Simulation summary

Crystal	Case	Functional	Remark	Equilibrium charge state over the entire bandgap of amorphous In3GaZn2O8 [e]
substitutional W on an In site with added H near the amorphous Al2O3/amorphous In3GaZn2O8 interface	a-In3GaZn2O8 side of interface 1, d = 2.5 Å	TASK	one site in one model; shallow levels aren't counted; includes a wider rearrangement of the stack; its depth differs with its charge	4
a-HfO2/a-In3GaZn2O8 interface with a nearby oxygen vacancy	a-HfO2 side of interface 1, d = 0.8 Å	HSE06	one site in one model; shallow levels aren't counted; the defect moves or rebonds away from this site; a lower structure may be missing	2